Calculated properties

Within HSEsol, TaPb2BiO6 (Fm-3m) is found to have a calculated direct band gap of 1.834 eV.